Calculated properties

Within PBE0-D3(BJ), the gas-phase reaction Ag(dmap) + H2O → Ag(OH) + Hdmap (dmap: 1-dimethylamino-2-propoxo) (remark: not checked against measurements; the saddle lies below the separated products; the reactants first form a complex; the barrier from the reactants' complex may be much higher) is found to have a Δ‡H (one step, 298 K, from separated reactants) of -64.3 kJ/mol and a ΔS^‡ of the elementary step at 298 K and 1 bar, vs. separated reactants of -160 J/(mol K). the gas-phase reaction GeMe3(tBu) → GeHMe3 + Me2C=CH2 was studied in r²SCAN-D4//PBE0-D3(BJ) (remark: not checked against measurements), where its one-step enthalpy of the transition state relative to the reactants at 298 K equals 375.5 kJ/mol.